Compound  Symmetry  System  Functional  Result
Ag2CaBaSb2 (10-12)  P-3m1  top layer Sb, then Ag  r²SCAN+rVV10  outer atoms move out from slab middle (Sb) 0.03 Å
alpha-As2Te3  C2/m  (201) surface, ending in Te over Te and As  r²SCAN+rVV10  outer atoms move out from slab middle (Te) -0.02 Å
Li2Rb2GeO4 (010)  P-1  top layer O, then Rb  r²SCAN  outer atoms move out from slab middle (O) -0.08 Å
Co3NiBaO8 (0001)  R-3m  top layer a half-occupied layer of Ba, then 4 O  r²SCAN  outer atoms move out from slab middle (Ba) -0.38 Å